DFT results

At the PET-OMat-S (machine-learned potential) level, tetragonal LaZn3Ga (I4mm, #107) (remark: without LO-TO splitting) shows an ω_max(Γ) of 204 cm^-1.
At the optB88-vdW level, orthorhombic V3Ru (Immm, #71) shows an atomic volume of 13.4 Å³/atom.
At the PBEsol level, orthorhombic SrMg2O3 (Immm, #71) shows an elastic Debye temperature θD of 598.3 K.
According to PBEsol, cubic Ca6HfO8 (Fm-3m, #225) has a lowest zone-centre optic mode frequency (negative when imaginary) of 117.7 cm^-1, a ⟨ε∞⟩ of 3.684, a n_avg (long-wavelength limit, mean over directions) of 1.919 and a linear birefringence (e-ray index minus o-ray index) of 0.000.
According to r2SCAN, cubic NaMoIn2F6 (Fm-3m, #225) has a net magnetization of 0.30 μB per atom.
At the LDA level, trigonal Mg2In2Se3Te2 (P-3m1, #164) shows an atomic volume of 26.9 Å³/atom.
According to r2SCAN, SnGe5N8 (F-43m) (+0.8% biaxial strain in the (001) plane) (remark: without LO-TO splitting) has an ω_max(Γ) of 901 cm^-1.
At the r2SCAN level, rhombohedral SrS (R3m, #160) (remark: without LO-TO splitting) shows an ω_max(Γ) of 265 cm^-1.
At the MACE-MPA-0 (machine-learned potential) level, orthorhombic V4CuGa (Cmmm, #65) shows a lowest zone-centre optic mode frequency (negative when imaginary) of 69.34 cm^-1.
At the r2SCAN level, trigonal ordered Mg4.5Cd0.5In (P-3m1, #164) shows a density of 3.522 g/cm³, a nearest-neighbor distance averaged over all atoms of 3.122 angstrom, a cell length a of 6.259 angstrom, a lattice parameter c of 7.794 angstrom and an average nearest-neighbor distance at the 12-coordinate Mg site of 3.147 angstrom.
At the MACE-MPA-0 (machine-learned potential) level, cubic Hf4O (Pm-3m, #221) shows a Voigt–Reuss–Hill shear modulus of 54.48 GPa, a VRH-averaged elastic modulus E of 144.9 GPa, an elastic stiffness constant C11 of 182.3 GPa, an elastic stiffness constant C12 of 121.5 GPa, an elastic stiffness constant C44 of 80.45 GPa and a Poisson's ratio from the Hill-averaged bulk and shear moduli of 0.330.
At the LDA (VWN) level, rhombohedral TaV2C2 (R-3m, #166) shows a mean density of states in a window of roughly ±0.2 eV centred on EF of 0.538 states/eV per atom.
At the PET-MAD-S 1.6 (machine-learned potential) level, scheelite-type ScVO4 shows a lowest zone-centre optic mode frequency (negative when imaginary) of 182.5 cm^-1.
At the SCAN level, monoclinic AlNbO4 (P2/c, #13) shows a calculated band-gap energy of 3.66 eV.
At the TM level, rhombohedral Ba3Mg3AsN2H3 (R3, #146) (remark: doubtful) shows a harmonic mean of the directional hole effective masses of 6.899 m₀.
At the r2SCAN level, tetragonal MgY3GaSi (I4/mmm, #139) shows an atomic volume of 23.8 Å³/atom.